Computed values

r2SCAN meta-GGA run on RhTe₂ (rhodium ditelluride) (C2/m, monoclinic) finished: interband contribution to ε2 at 0.5 eV = 23, interband contribution to ε2 at 0.75 eV = 18, interband contribution to ε2 at 1 eV = 22, interband contribution to ε2 at 1.25 eV = 21, interband contribution to ε2 at 1.5 eV = 21, interband contribution to ε2 at 2 eV = 25
r2SCAN+U run on TlV₂WO₈ (C2/m, monoclinic) finished: magnetization M = 0.08 μB/atom